{"compound": "PtAu₁₄Sn intermetallic", "space_group": "Amm2", "method": "r2SCAN meta-GGA", "volume [Å³ per atom]": 18}
{"compound": "C₉H₄MnN₂O₄", "space_group": "P2₁/c", "method": "r²SCAN+rVV10", "volume [Å³ per atom]": 10}
{"compound": "Cu13TiSb3S16", "space_group": "P-43n", "method": "r2SCAN meta-GGA", "volume [Å³ per atom]": 19}
{"compound": "Ag₄InGa₂ intermetallic", "space_group": "Cmmm", "method": "r2SCAN meta-GGA", "volume [Å³ per atom]": 19}
{"compound": "MoMnCo intermetallic", "space_group": "Imma", "method": "r2SCAN meta-GGA", "volume [Å³ per atom]": 13}
{"compound": "VFePt₂ intermetallic", "space_group": "Pmmn", "method": "r2SCAN meta-GGA", "volume [Å³ per atom]": 14}
{"compound": "RbAgLa₂Br₈ (rubidium silver lanthanum bromide)", "space_group": "P2/m", "method": "r²SCAN+rVV10", "volume [Å³ per atom]": 36}
{"compound": "LaRhPtGa₂ intermetallic", "space_group": "P4/nmm", "method": "r2SCAN meta-GGA", "volume [Å³ per atom]": 19}
{"compound": "LaYMg17", "space_group": "R3m", "method": "r2SCAN meta-GGA", "volume [Å³ per atom]": 24}
{"compound": "TaPt₂Se₃ (tantalum platinum selenide)", "space_group": "P2₁/m", "method": "r²SCAN+rVV10", "volume [Å³ per atom]": 21}
{"compound": "ScZr₄In intermetallic", "space_group": "Cmmm", "method": "r2SCAN meta-GGA", "volume [Å³ per atom]": 23}
{"compound": "Y₄RhTe₃ (yttrium rhodium telluride)", "space_group": "P2/c", "method": "r²SCAN+rVV10", "volume [Å³ per atom]": 28}